Simulation summary

Formula	Symmetry	System	measured	Theory	Remark	Specific surface energy [J m-2]
ZrGeO4	I41/a	(001) surface, 10.5 Å film	-	WC	doubtful: it includes the strain energy of another functional's geometry	1.22
ilmenite-type ZnSnO3	R-3	(0001) surface, 18.7 Å film	-	PBEsol	-	0.45
orthorhombic Ni2GeSi (0 1 0)	Pmc2_1, No. 26	slab thickness = 11.5 Å	-	r²SCAN+rVV10	doubtful: it includes the strain energy of another functional's geometry	2.41
monoclinic In2O3 (1 0 0)	C2/m, No. 12	slab thickness = 5.8 Å	-	PBEsol	-	0.84
hexagonal LiIr (11-20)	P-6m2, No. 187	slab thickness = 4.0 Å	-	RPBE	doubtful: it includes the strain energy of another functional's geometry	1.76
AlN	F-43m	(110) surface, 6.2 Å film	-	PBEsol	-	2.40
CuPt-ordered Ga2AsSb (11-20)	-	slab thickness = 8.5 Å	-	r2SCAN	doubtful: it includes the strain energy of another functional's geometry	0.56
rhombohedral CdGeN2 (11-20)	R3m, No. 160	slab thickness = 8.4 Å	-	SevenNet-l3i5 (machine-learned potential)	-	0.53
rhombohedral Zn2Ti3O8 (0001)	R-3m, No. 166	slab thickness = 9.4 Å	-	PBEsol	-	0.28
hexagonal MoPb2 (0001)	P6_222, No. 180	slab thickness = 15.1 Å	-	PBE	doubtful: it includes the strain energy of another functional's geometry	0.50
α-cristobalite SiO2 (1 0 0)	P4_12_12, No. 92	slab thickness = 10.1 Å	SiO2 (amorphous): mean surface energy = 0.259 J/m² (296 K, heat of solution)	CHGNet 0.3.0 (machine-learned potential)	-	1.89
Li2HOI	Pnma	(001) surface, 6.6 Å film	-	SevenNet-l3i5 (machine-learned potential)	-	0.20
hexagonal Ca2Y2CAs2 (11-20)	P-6m2, No. 187	slab thickness = 10.4 Å	-	PET-OMat-S (machine-learned potential)	-	0.71
monoclinic Co3Al4 (0 0 1)	C2/m, No. 12	slab thickness = 4.5 Å	-	PBE	doubtful: it includes the strain energy of another functional's geometry	1.81
fcc Pt (1 1 0)	-	slab thickness = 4.2 Å	Pt (Fm-3m): mean surface energy = 2.28 J/m² (solid at melting point)	PBEsol	-	2.42
orthorhombic Cu2InAl3 (1 1 0)	Fmm2, No. 42	slab thickness = 4.4 Å	-	PET-OMat-S (machine-learned potential)	-	0.85
rutile TiO2 (1 1 0)	-	slab thickness = 9.7 Å	TiO2 (rutile, P42/mnm): mean surface energy = 2.2 J/m² (anhydrous surface)	LDA	doubtful: it includes the strain energy of another functional's geometry	1.06
hexagonal La2O3 (0001)	-	slab thickness = 12.4 Å	-	r²SCAN+D3(BJ)-ATM	-	0.94
cubic CuSe (1 1 0)	F-43m, No. 216	slab thickness = 9.6 Å	-	r2SCAN	-	0.48
monoclinic Lu2Si2O7 (1 1 0)	C2/m, No. 12	slab thickness = 5.3 Å	-	PBE	doubtful: it includes the strain energy of another functional's geometry	1.06
cubic AlAs (1 1 0)	-	slab thickness = 6.1 Å	-	r2SCAN	doubtful: it includes the strain energy of another functional's geometry	0.92
monoclinic Sn2Si2Ge3C (0 1 0)	Cm, No. 8	slab thickness = 5.8 Å	-	PBE	-	0.40
trigonal HfTa2C3 (10-10)	P-3m1, No. 164	slab thickness = 5.5 Å	-	MACE-MPA-0 (machine-learned potential)	-	3.39
D023 TiAl3 (1 0 0)	I4/mmm, No. 139	slab thickness = 5.8 Å	-	MEAM (force field)	-	1.50
orthorhombic CaHfPt2 (0 1 0)	Amm2, No. 38	slab thickness = 10.1 Å	-	PET-OMAD-S (machine-learned potential)	-	1.31
monoclinic BaNi2As2 (0 0 1)	C2/m, No. 12	slab thickness = 3.9 Å	-	PBE	-	0.59
rhombohedral In2Ga2AlAs5 (11-20)	R3m, No. 160	slab thickness = 4.1 Å	-	PBEsol	-	0.50
orthorhombic ScTaB2 (1 0 0)	Pmn2_1, No. 31	slab thickness = 4.7 Å	-	PBEsol	-	2.88
beta-Si3N4 (0001)	P6_3/m, No. 176	slab thickness = 7.3 Å	Si3N4 (phase not stated): mean surface energy = 1.8 J/m² (clean powder)	revPBE	doubtful: it includes the strain energy of another functional's geometry	2.51
tetragonal HfCoNiSi2 (1 0 0)	I-4m2, No. 119	slab thickness = 7.4 Å	-	PBEsol	-	2.60
chalcopyrite LiInTe2 (1 1 0)	-	slab thickness = 4.6 Å	-	PBE	-	0.19
cubic Rh (1 1 1)	Fm-3m, No. 225	slab thickness = 8.9 Å	-	PBEsol	doubtful: it includes the strain energy of another functional's geometry	2.44